Calculated properties

At the r2SCAN meta-GGA level, hydrogen interstitial defect in a-In-Sc-O, In/Sc = 5/1 (per-site values, averaged) (remark: a learned potential made the glass; not checked against measurements; leaves out levels buried in the valence band, so may be too shallow; some of its traps are shallow in r2SCAN, and may ionise in a larger cell) shows a filled Kohn-Sham defect level relative to the conduction band minimum (charge -1, as a hydroxyl beside two trapped electrons) of -0.36 eV.
At the HSE06 hybrid DFT level, a-SnO2 containing one V_O (mean for 3 oxygen sites, each surrounded by 2 Sn) (remark: a learned potential made the glass; probably too shallow; leaves out levels buried in the valence band; some of its traps are shallow in r2SCAN, and may ionise in a larger cell) shows a filled Kohn-Sham defect level relative to the conduction band minimum (charge 0) of -1.36 eV.
At the HSE06 hybrid DFT level, O-vacancy defect in an a-Ga-Sn-O film composition of Ga:Sn = 1:1 (atomic) (O site with 1 Ga + 2 Sn neighbours, averaged over 5 sites) (remark: a learned potential made the glass; probably too shallow; leaves out levels buried in the valence band; some of its traps are shallow in r2SCAN, and may ionise in a larger cell) shows a filled Kohn-Sham defect level relative to the conduction band minimum (charge 0) of -1.85 eV.
According to r2SCAN meta-GGA, an O vacancy holding one H in amorphous In-Sn-Zn oxide (In:Sn:Zn = 4:1:1) (mean over sites) (remark: a learned potential made the glass; not checked against measurements; leaves out levels buried in the valence band, so may be too shallow; some of its traps are shallow in r2SCAN, and may ionise in a larger cell) has a filled Kohn-Sham defect level relative to the conduction band minimum (charge -1) of 0.01 eV.